Calculated properties

gaseous Si(NMe2)(OMe)3 (name: (dimethylamino)trimethoxysilane) was studied in G0W0@ωB97X-D3(BJ)//ωB97X-D3(BJ), where its binding energy of occupied level 13, counted from the highest, with levels of like energy grouped equals 16.6 eV and its binding energy of occupied level 14, counted from the highest, with levels of like energy grouped equals 17.9 eV.
Within G0W0@ωB97X-D3(BJ)//ωB97X-D3(BJ), gaseous BOCl2 (name: dichlorooxoboron) (remark: not checked against measurements) is found to have a binding energy of occupied level 13, counted from the highest, with levels of like energy grouped of 17.2 eV, a binding energy of occupied level 14, counted from the highest, with levels of like energy grouped of 17.7 eV, a binding energy of occupied level 15, counted from the highest, with levels of like energy grouped of 18.1 eV, a binding energy of occupied level 16, counted from the highest, with levels of like energy grouped of 26.2 eV, a binding energy of occupied level 17, counted from the highest, with levels of like energy grouped of 26.7 eV and a binding energy of occupied level 18, counted from the highest, with levels of like energy grouped of 26.9 eV.
Within G0W0@ωB97X-D3(BJ)//ωB97X-D3(BJ), gaseous B(allyl)Me2 (name: (allyl)dimethylborane) (remark: not checked against measurements) is found to have a binding energy of occupied level 13, counted from the highest, with levels of like energy grouped of 22.0 eV, a binding energy of occupied level 14, counted from the highest, with levels of like energy grouped of 23.1 eV and a binding energy of occupied level 15, counted from the highest, with levels of like energy grouped of 24.8 eV.
gaseous Fe(allyl)2 (name: bis(allyl)iron) was studied in G0W0@ωB97X-D3(BJ)//ωB97X-D3(BJ) (remark: not checked against measurements), where its binding energy of occupied level 13, counted from the highest, with levels of like energy grouped equals 13.1 eV, its binding energy of occupied level 14, counted from the highest, with levels of like energy grouped equals 13.2 eV, its binding energy of occupied level 15, counted from the highest, with levels of like energy grouped equals 13.4 eV, its binding energy of occupied level 16, counted from the highest, with levels of like energy grouped equals 13.5 eV, its binding energy of occupied level 17, counted from the highest, with levels of like energy grouped equals 14.5 eV and its binding energy of occupied level 18, counted from the highest, with levels of like energy grouped equals 16.1 eV.
Within G0W0@ωB97X-D3(BJ)//ωB97X-D3(BJ), gaseous PO2 (name: phosphorus dioxide) (remark: not checked against measurements) is found to have a binding energy of occupied level 13, counted from the highest, with levels of like energy grouped of 33.2 eV.
Within G0W0@ωB97X-D3(BJ)//ωB97X-D3(BJ), gaseous SiH3(CH2tBu) (name: (neopentyl)silane) (remark: not checked against measurements) is found to have a binding energy of occupied level 13, counted from the highest, with levels of like energy grouped of 22.3 eV and a binding energy of occupied level 14, counted from the highest, with levels of like energy grouped of 25.9 eV.
Within G0W0@ωB97X-D3(BJ)//ωB97X-D3(BJ), gaseous CrO2I2 (name: diiododioxochromium) (remark: not checked against measurements) is found to have a binding energy of occupied level 13, counted from the highest, with levels of like energy grouped of 29.3 eV.
gaseous CF2ICF2I (name: tetrafluoro-1,2-diiodoethane) was studied in G0W0@ωB97X-D3(BJ)//ωB97X-D3(BJ) (remark: not checked against measurements), where its binding energy of occupied level 13, counted from the highest, with levels of like energy grouped equals 20.4 eV, its binding energy of occupied level 14, counted from the highest, with levels of like energy grouped equals 20.5 eV, its binding energy of occupied level 15, counted from the highest, with levels of like energy grouped equals 21.8 eV, its binding energy of occupied level 16, counted from the highest, with levels of like energy grouped equals 22.0 eV, its binding energy of occupied level 17, counted from the highest, with levels of like energy grouped equals 23.6 eV and its binding energy of occupied level 18, counted from the highest, with levels of like energy grouped equals 25.7 eV.
gaseous AsCl2(NHtBu) (name: (tert-butylamino)dichloroarsine) was studied in G0W0@ωB97X-D3(BJ)//ωB97X-D3(BJ), where its binding energy of occupied level 13, counted from the highest, with levels of like energy grouped equals 14.9 eV, its binding energy of occupied level 14, counted from the highest, with levels of like energy grouped equals 15.8 eV, its binding energy of occupied level 15, counted from the highest, with levels of like energy grouped equals 16.7 eV, its binding energy of occupied level 16, counted from the highest, with levels of like energy grouped equals 18.7 eV and its binding energy of occupied level 17, counted from the highest, with levels of like energy grouped equals 19.8 eV.
gaseous SiMe3(StBu) (name: (tert-butanethiolato)trimethylsilane) was studied in G0W0@ωB97X-D3(BJ)//ωB97X-D3(BJ), where its binding energy of occupied level 13, counted from the highest, with levels of like energy grouped equals 16.0 eV and its binding energy of occupied level 14, counted from the highest, with levels of like energy grouped equals 18.0 eV.
gaseous TiCp(OH) (name: (cyclopentadienyl)(hydroxo)titanium) was studied in G0W0@ωB97X-D3(BJ)//ωB97X-D3(BJ) (remark: not checked against measurements), where its binding energy of occupied level 13, counted from the highest, with levels of like energy grouped equals 29.1 eV.
Within G0W0@ωB97X-D3(BJ)//ωB97X-D3(BJ), gaseous WO2(NEtMe)2 (name: bis(ethylmethylamido)dioxotungsten) (remark: not checked against measurements) is found to have a binding energy of occupied level 13, counted from the highest, with levels of like energy grouped of 14.3 eV, a binding energy of occupied level 14, counted from the highest, with levels of like energy grouped of 14.5 eV, a binding energy of occupied level 15, counted from the highest, with levels of like energy grouped of 15.3 eV, a binding energy of occupied level 16, counted from the highest, with levels of like energy grouped of 16.2 eV, a binding energy of occupied level 17, counted from the highest, with levels of like energy grouped of 16.7 eV and a binding energy of occupied level 18, counted from the highest, with levels of like energy grouped of 19.8 eV.
gaseous Ir(acac)(chd) (name: (acetylacetonato)(1,3-cyclohexadiene)iridium) was studied in G0W0@ωB97X-D3(BJ)//ωB97X-D3(BJ) (remark: not checked against measurements), where its binding energy of occupied level 13, counted from the highest, with levels of like energy grouped equals 14.0 eV, its binding energy of occupied level 14, counted from the highest, with levels of like energy grouped equals 14.3 eV, its binding energy of occupied level 15, counted from the highest, with levels of like energy grouped equals 14.5 eV, its binding energy of occupied level 16, counted from the highest, with levels of like energy grouped equals 15.0 eV, its binding energy of occupied level 17, counted from the highest, with levels of like energy grouped equals 15.3 eV and its binding energy of occupied level 18, counted from the highest, with levels of like energy grouped equals 16.1 eV.
Within G0W0@ωB97X-D3(BJ)//ωB97X-D3(BJ), gaseous Ni(EtCp)(OH) (name: (ethylcyclopentadienyl)(hydroxo)nickel) (remark: not checked against measurements) is found to have a binding energy of occupied level 13, counted from the highest, with levels of like energy grouped of 12.4 eV, a binding energy of occupied level 14, counted from the highest, with levels of like energy grouped of 12.4 eV, a binding energy of occupied level 15, counted from the highest, with levels of like energy grouped of 12.7 eV, a binding energy of occupied level 16, counted from the highest, with levels of like energy grouped of 12.9 eV, a binding energy of occupied level 17, counted from the highest, with levels of like energy grouped of 13.0 eV and a binding energy of occupied level 18, counted from the highest, with levels of like energy grouped of 13.2 eV.
gaseous GeFI2 (name: fluorodiiodogermyl radical) was studied in G0W0@ωB97X-D3(BJ)//ωB97X-D3(BJ) (remark: not checked against measurements), where its binding energy of occupied level 13, counted from the highest, with levels of like energy grouped equals 18.0 eV, its binding energy of occupied level 14, counted from the highest, with levels of like energy grouped equals 21.5 eV, its binding energy of occupied level 15, counted from the highest, with levels of like energy grouped equals 22.2 eV and its binding energy of occupied level 16, counted from the highest, with levels of like energy grouped equals 36.0 eV.
Within G0W0@ωB97X-D3(BJ)//ωB97X-D3(BJ), gaseous AlH(NMe2) (name: (dimethylamido)hydridoaluminium) (remark: not checked against measurements) is found to have a binding energy of occupied level 13, counted from the highest, with levels of like energy grouped of 22.9 eV and a binding energy of occupied level 14, counted from the highest, with levels of like energy grouped of 27.4 eV.